According to rev-vdW-DF2//r²SCAN+rVV10, H2 on H-terminated Si0.5Ge0.5(100)-(2×1), with one H per dimer atom (not dissociated, surface concentration 0.82E14 cm-2) (remark: not checked against measurements; has an imaginary mode, so may not be a minimum; one random arrangement of the alloy) has an adsorption energy (negative if bound) of -0.05 eV.